Simulation summary

Crystal & Symmetry & System & Method & Remark & Result \\
\hline
homogeneous gas reaction in which HfF$_4$ and SiCl(CH$_3$)$_3$ swap ligands to yield HfClF$_3$ and SiF(CH$_3$)$_3$ & - & - & transition-state theory with Eckart tunneling on PW6B95-D3(BJ)//ωB97X-D3(BJ) & not checked against measurements & common logarithm of the high-pressure limiting rate coefficient in cm³ molecule⁻¹ s⁻¹ at 100 °C -18.7; common logarithm of the high-pressure limiting rate coefficient in cm³ molecule⁻¹ s⁻¹ at 200 °C -17.8; common logarithm of the high-pressure limiting rate coefficient in cm³ molecule⁻¹ s⁻¹ at 300 °C -17.2; common logarithm of the high-pressure limiting rate coefficient in cm³ molecule⁻¹ s⁻¹ at 400 °C -16.7 \\
sphalerite-type GaN with Zn and Mo occupying 37.5% and 12.5% of the cation sublattice, respectively & - & stress-free, Ga$_{24}$Zn$_{18}$Mo$_6$N$_{48}$ SQS supercell, one configuration & r2SCAN+rVV10 & - & V/N$_{cation}$ 23.69 Å3 \\
O interstitial in amorphous In-Ga-Zn-O (In:Ga:Zn = 2:1:2) & - & q = -1, d(O–In) = 2.05, 2.08, 2.15 Å & r2SCAN meta-GGA & a learned potential made the glass & Bader charge of that O -1.15 e \\
hexagonal La2O3 & P-3m1 & Sb on La's site, net spin 1 μB at charge -1 and 0 μB at charge -2, in a metastable form at charge -1 & HISS & one charge is never the lowest (negative U); such values missed their lab check & vertical emission energy for radiative capture of an electron by the defect in charge state -1 0.96 eV; vertical photoionization energy for electron emission from charge state -2 3.16 eV \\